[HSE06 with spin–orbit coupling] orthorhombic TaLaO4 [Pbca], hole transport: Seebeck coefficient at 600 K (doping 1e+18 per cm³) = 723 μV/K, Seebeck coefficient at 600 K (doping 1e+19 per cm³) = 525 μV/K, Seebeck coefficient at 600 K (doping 1e+20 per cm³) = 335 μV/K, Seebeck coefficient at 600 K (doping 1e+21 per cm³) = 170 μV/K
[r²SCAN with spin–orbit coupling] monoclinic CaBa2P2 [P21/c], electron transport: Seebeck coefficient at 600 K (doping 1e+18 per cm³) = -638 μV/K, Seebeck coefficient at 600 K (doping 1e+19 per cm³) = -440 μV/K, Seebeck coefficient at 600 K (doping 1e+20 per cm³) = -244 μV/K, Seebeck coefficient at 600 K (doping 1e+21 per cm³) = -76 μV/K
[HSE06 with spin–orbit coupling] trigonal ZnCdSeS [P3m1], hole transport: Seebeck coefficient at 600 K (doping 1e+18 per cm³) = 561 μV/K, Seebeck coefficient at 600 K (doping 1e+19 per cm³) = 365 μV/K, Seebeck coefficient at 600 K (doping 1e+20 per cm³) = 190 μV/K, Seebeck coefficient at 600 K (doping 1e+21 per cm³) = 84 μV/K
[HSE06 with spin–orbit coupling] rhombohedral NbTa3Li4O12 [R3], electron transport: Seebeck coefficient at 600 K (doping 1e+18 per cm³) = -777 μV/K, Seebeck coefficient at 600 K (doping 1e+19 per cm³) = -578 μV/K, Seebeck coefficient at 600 K (doping 1e+20 per cm³) = -380 μV/K, Seebeck coefficient at 600 K (doping 1e+21 per cm³) = -184 μV/K
[HSE06 with spin–orbit coupling] monoclinic GaLi5S4 [P21/m], hole transport: Seebeck coefficient at 600 K (doping 1e+18 per cm³) = 611 μV/K, Seebeck coefficient at 600 K (doping 1e+19 per cm³) = 413 μV/K, Seebeck coefficient at 600 K (doping 1e+20 per cm³) = 223 μV/K, Seebeck coefficient at 600 K (doping 1e+21 per cm³) = 92 μV/K
[r²SCAN with spin–orbit coupling] orthorhombic RuC4O4 [Ibam], electron transport: Seebeck coefficient at 600 K (doping 1e+18 per cm³) = -824 μV/K, Seebeck coefficient at 600 K (doping 1e+19 per cm³) = -626 μV/K, Seebeck coefficient at 600 K (doping 1e+20 per cm³) = -427 μV/K, Seebeck coefficient at 600 K (doping 1e+21 per cm³) = -228 μV/K
[HSE06 with spin–orbit coupling] triclinic C6H12O14P2Zn [P-1], electron transport: Seebeck coefficient at 600 K (doping 1e+18 per cm³) = -727 μV/K, Seebeck coefficient at 600 K (doping 1e+19 per cm³) = -528 μV/K, Seebeck coefficient at 600 K (doping 1e+20 per cm³) = -329 μV/K, Seebeck coefficient at 600 K (doping 1e+21 per cm³) = -123 μV/K
[HSE06 with spin–orbit coupling] Ba3Ti2O7 [Fmm2], holes: Seebeck coefficient at 600 K (doping 1e+18 per cm³) = 841 μV/K, Seebeck coefficient at 600 K (doping 1e+19 per cm³) = 643 μV/K, Seebeck coefficient at 600 K (doping 1e+20 per cm³) = 444 μV/K, Seebeck coefficient at 600 K (doping 1e+21 per cm³) = 246 μV/K
[HSE06 with spin–orbit coupling] orthorhombic CsHSi2O5 [Pnma], electron transport: Seebeck coefficient at 600 K (doping 1e+18 per cm³) = -493 μV/K, Seebeck coefficient at 600 K (doping 1e+19 per cm³) = -298 μV/K, Seebeck coefficient at 600 K (doping 1e+20 per cm³) = -126 μV/K
[HSE06 with spin–orbit coupling] Ta2Co2AlSb [I-42d], holes: Seebeck coefficient at 600 K (doping 1e+18 per cm³) = 671 μV/K, Seebeck coefficient at 600 K (doping 1e+19 per cm³) = 474 μV/K, Seebeck coefficient at 600 K (doping 1e+20 per cm³) = 284 μV/K, Seebeck coefficient at 600 K (doping 1e+21 per cm³) = 139 μV/K
[HSE06 with spin–orbit coupling] triclinic SrH2Se2O6 [P-1], hole transport: Seebeck coefficient at 600 K (doping 1e+18 per cm³) = 716 μV/K, Seebeck coefficient at 600 K (doping 1e+19 per cm³) = 517 μV/K, Seebeck coefficient at 600 K (doping 1e+20 per cm³) = 321 μV/K, Seebeck coefficient at 600 K (doping 1e+21 per cm³) = 136 μV/K
[r²SCAN with spin–orbit coupling] CaTaNbO6 [P-31c], holes: Seebeck coefficient at 600 K (doping 1e+18 per cm³) = 825 μV/K, Seebeck coefficient at 600 K (doping 1e+19 per cm³) = 626 μV/K, Seebeck coefficient at 600 K (doping 1e+20 per cm³) = 428 μV/K, Seebeck coefficient at 600 K (doping 1e+21 per cm³) = 232 μV/K
[HSE] ErVO4 [I41/amd], holes: Seebeck coefficient at 600 K (doping 1e+18 per cm³) = 814 μV/K, Seebeck coefficient at 600 K (doping 1e+19 per cm³) = 615 μV/K, Seebeck coefficient at 600 K (doping 1e+20 per cm³) = 418 μV/K, Seebeck coefficient at 600 K (doping 1e+21 per cm³) = 231 μV/K
[r²SCAN with spin–orbit coupling] tetragonal ZnCuAgGeTe4 [I-4], hole transport (remark: The undoped crystal's own electrons and holes change the coefficient by 10 μV/K or more up to 10²⁰ per cm³ at 300 K, up to 10²⁰ at 600 K and up to 10²⁰ at 900 K, and the second set's often at heavier doping and lower temperature too. Those values, of which some even have their sign reversed, hang on the overlap, and on giving electrons and holes the same relaxation time. r2SCAN can close a real gap. HSE06 gives these bands a gap of 0.19 eV): Seebeck coefficient at 600 K (doping 1e+18 per cm³) = -11 μV/K, Seebeck coefficient at 600 K (doping 1e+19 per cm³) = -8 μV/K, Seebeck coefficient at 600 K (doping 1e+20 per cm³) = 27 μV/K, Seebeck coefficient at 600 K (doping 1e+21 per cm³) = 69 μV/K
[r²SCAN with spin–orbit coupling] ABW-type AlRbSiO4, hole transport: Seebeck coefficient at 600 K (doping 1e+18 per cm³) = 777 μV/K, Seebeck coefficient at 600 K (doping 1e+19 per cm³) = 578 μV/K, Seebeck coefficient at 600 K (doping 1e+20 per cm³) = 381 μV/K, Seebeck coefficient at 600 K (doping 1e+21 per cm³) = 187 μV/K
[r²SCAN with spin–orbit coupling] Ag2HgGeSe2S2 [Fmm2], holes (remark: The undoped crystal's own electrons and holes change the coefficient by 10 μV/K or more up to 10¹⁸ per cm³ at 300 K, up to 10¹⁹ at 600 K and up to 10²⁰ at 900 K, and the second set's often at heavier doping and lower temperature too. Those values, of which some even have their sign reversed, hang on the gap, and on giving electrons and holes the same relaxation time. r2SCAN usually makes a gap too narrow. HSE06 gives these bands a gap of 0.82 eV): Seebeck coefficient at 600 K (doping 1e+18 per cm³) = -99 μV/K, Seebeck coefficient at 600 K (doping 1e+19 per cm³) = 273 μV/K, Seebeck coefficient at 600 K (doping 1e+20 per cm³) = 304 μV/K, Seebeck coefficient at 600 K (doping 1e+21 per cm³) = 132 μV/K
[r²SCAN with spin–orbit coupling] AgZnGaSe3 [Cm], holes (remark: The undoped crystal's own electrons and holes change the coefficient by 10 μV/K or more up to 10¹⁸ per cm³ at 600 K and up to 10¹⁹ at 900 K, and the second set's often at heavier doping and lower temperature too. Those values, of which some even have their sign reversed, hang on the gap, and on giving electrons and holes the same relaxation time. r2SCAN usually makes a gap too narrow. HSE06 gives these bands a gap of 1.14 eV): Seebeck coefficient at 600 K (doping 1e+18 per cm³) = 586 μV/K, Seebeck coefficient at 600 K (doping 1e+19 per cm³) = 442 μV/K, Seebeck coefficient at 600 K (doping 1e+20 per cm³) = 245 μV/K, Seebeck coefficient at 600 K (doping 1e+21 per cm³) = 68 μV/K
[r²SCAN with spin–orbit coupling] trigonal ZnCuLaP2 [P3m1], hole transport (remark: The undoped crystal's own electrons and holes change the coefficient by 10 μV/K or more up to 10¹⁸ per cm³ at 300 K, up to 10¹⁹ at 600 K and up to 10²⁰ at 900 K, and the second set's often at heavier doping and lower temperature too. Those values, of which some even have their sign reversed, hang on the gap, and on giving electrons and holes the same relaxation time. r2SCAN usually makes a gap too narrow. HSE06 gives these bands a gap of 0.48 eV): Seebeck coefficient at 600 K (doping 1e+18 per cm³) = -13 μV/K, Seebeck coefficient at 600 K (doping 1e+19 per cm³) = 189 μV/K, Seebeck coefficient at 600 K (doping 1e+20 per cm³) = 183 μV/K, Seebeck coefficient at 600 K (doping 1e+21 per cm³) = 80 μV/K
[HSE06 with spin–orbit coupling] monoclinic InMgF3 [C2/m], electron transport: Seebeck coefficient at 600 K (doping 1e+18 per cm³) = -673 μV/K, Seebeck coefficient at 600 K (doping 1e+19 per cm³) = -475 μV/K, Seebeck coefficient at 600 K (doping 1e+20 per cm³) = -281 μV/K, Seebeck coefficient at 600 K (doping 1e+21 per cm³) = -104 μV/K
[HSE06 with spin–orbit coupling] tetragonal Sr5Se4S [I4/mmm], electron transport: Seebeck coefficient at 600 K (doping 1e+18 per cm³) = -576 μV/K, Seebeck coefficient at 600 K (doping 1e+19 per cm³) = -379 μV/K, Seebeck coefficient at 600 K (doping 1e+20 per cm³) = -191 μV/K, Seebeck coefficient at 600 K (doping 1e+21 per cm³) = -58 μV/K
[r²SCAN with spin–orbit coupling] hexagonal MoW3Te2Se6 [P-6m2], hole transport (remark: The undoped crystal's own electrons and holes change the coefficient by 10 μV/K or more up to 10¹⁸ per cm³ at 600 K and up to 10¹⁹ at 900 K, and the second set's often at heavier doping and lower temperature too. Those values, of which some even have their sign reversed, hang on the gap, and on giving electrons and holes the same relaxation time. r2SCAN usually makes a gap too narrow. HSE06 gives these bands a gap of 1.08 eV): Seebeck coefficient at 600 K (doping 1e+18 per cm³) = 622 μV/K, Seebeck coefficient at 600 K (doping 1e+19 per cm³) = 457 μV/K, Seebeck coefficient at 600 K (doping 1e+20 per cm³) = 258 μV/K, Seebeck coefficient at 600 K (doping 1e+21 per cm³) = 73 μV/K
[r²SCAN with spin–orbit coupling] rhombohedral ErRbS2 [R-3m], hole transport: Seebeck coefficient at 600 K (doping 1e+18 per cm³) = 633 μV/K, Seebeck coefficient at 600 K (doping 1e+19 per cm³) = 436 μV/K, Seebeck coefficient at 600 K (doping 1e+20 per cm³) = 250 μV/K, Seebeck coefficient at 600 K (doping 1e+21 per cm³) = 101 μV/K
[HSE06 with spin–orbit coupling] monoclinic Cd2P3Cl [C2/c], electron transport: Seebeck coefficient at 600 K (doping 1e+18 per cm³) = -519 μV/K, Seebeck coefficient at 600 K (doping 1e+19 per cm³) = -323 μV/K, Seebeck coefficient at 600 K (doping 1e+20 per cm³) = -146 μV/K, Seebeck coefficient at 600 K (doping 1e+21 per cm³) = -34 μV/K
[HSE06 with spin–orbit coupling] triclinic KC6O3NH2Cl2 [P-1], electron transport (remark: The electrons are so heavy that they may hop rather than move in bands, which the calculation assumes): Seebeck coefficient at 600 K (doping 1e+18 per cm³) = -753 μV/K, Seebeck coefficient at 600 K (doping 1e+19 per cm³) = -554 μV/K, Seebeck coefficient at 600 K (doping 1e+20 per cm³) = -356 μV/K, Seebeck coefficient at 600 K (doping 1e+21 per cm³) = -156 μV/K